Computed values

| Compound | Space group | Method | Remark | Formation energy [eV per atom] |
|---|---|---|---|---|
| Al3InNPAs2 | Pmm2 | GAM | - | 0.13 |
| BaRhO6I | P312 | DFT (r2SCAN) | - | -1.38 |
| Mo3WSe4S4 | Cm | r²SCAN+D3(BJ) | - | -0.89 |
| Ge3As2Sb | C2/m | PET-OMat-S+D3(BJ) (machine-learned potential) | - | 0.04 |
| HfTa3WC5 | I4mm | r²SCAN+SOC | doubtful: it includes the strain energy of another functional's geometry | -0.61 |
| TaW2Co12 | I4/m | DFT (PBEsol) | - | -0.03 |
| Hf2ZrMo3N6 | P-62m | DFT (r2SCAN) | - | -1.09 |
| MgIrP | P2_1/c | DFT (r2SCAN) | - | -0.69 |